{"formula": "CdZn2In2O6", "sg": "R3m", "case": "-1.5% biaxial strain in the (11-20) plane", "xc": "HSE06", "cell volume per atom [A^3/atom]": 13}
{"formula": "ordered TiPtS1.5Se2.5", "sg": "Pm", "case": "uniaxial [001] strain of +2.25%, laterally clamped", "xc": "HSE06+D3(BJ)", "remark": "doubtful", "calculated band gap [eV]": 0.2}
{"formula": "Ta4Nb4MnFe", "sg": "Cmmm", "xc": "r2SCAN+SOC", "cell volume per atom [A^3/atom]": 16}
{"formula": "Ba2ZrTiN4", "sg": "P4mm", "case": "+2.4% biaxial strain in the (001) plane", "xc": "DD-RSH-CAM", "calculated band gap [eV]": 2.4}
{"formula": "TiGaO3", "sg": "R-3", "xc": "GGA-PBEsol", "wavenumber of the lowest-lying optical phonon at the Brillouin zone centre (negative if imaginary) [cm⁻¹]": 73.51}
{"formula": "Pt3Au5", "sg": "R-3m", "xc": "r²SCAN", "remark": "doubtful: two programs disagree under PBEsol", "mean distance to the closest neighbouring atom [Å]": 2.838, "cell parameter along the c axis [Å]": 14.28}
{"formula": "InGa5N6", "sg": "P31m", "xc": "r2SCAN+D3(BJ)", "ΔE_f [eV atom⁻¹]": -0.6}
{"formula": "HfTaCSb", "sg": "P63mc", "xc": "BEEF-vdW", "cell volume per atom [A^3/atom]": 17}